Simulation summary

Task: estimate the r²SCAN result for Ba2Sr2Hf3Nb4O15 (P4/mmm) (metal: Ba).
Answer: reduction potential vs. Ba 0.83 V, Ba capacity of the first reduction step 44 mAh/g, upper limit of the electrochemical stability window vs. Ba 1.31 V and first-step Ba extraction capacity 44 mAh/g

Task: estimate the r²SCAN result for Ba2Nb2O5N (P4/mmm) (metal: Ba).
Answer: reduction potential vs. Ba 0.67 V, Ba capacity of the first reduction step 48 mAh/g, upper limit of the electrochemical stability window vs. Ba 1.47 V and first-step Ba extraction capacity 48 mAh/g